Calculated properties

[r2SCAN meta-GGA] Sc5Se3 in No. 62: shear modulus G = 32 GPa, modulus of elasticity = 85 GPa
[r²SCANh] spinel ZnSc2O4: formation energy = -3.22 eV/atom
[r2SCAN meta-GGA] K2ZnS2 in Ibam: r2SCAN-BTE phonon thermal conductivity at 300 K, maximised over all directions = 2.32 W/m-K
[r2SCAN meta-GGA] Sc2RuZn3 in No. 194, spin-orbit: if heavy: r2SCAN logarithmically averaged phonon energy ħω_log, with the spin-orbit coupling correction if any = 12.7 meV, r2SCAN London penetration depth λL in the clean limit, including any SOC correction = 65 nm, r2SCAN superconducting coherence length in the clean limit, including any spin-orbit correction = 93 nm, superconducting gap variation across the Fermi surface (r2SCAN, SOC-corrected where applicable) = 28 %, λep⟨(ħω)²⟩ in r²SCAN, including any correction for spin–orbit coupling = 163 meV²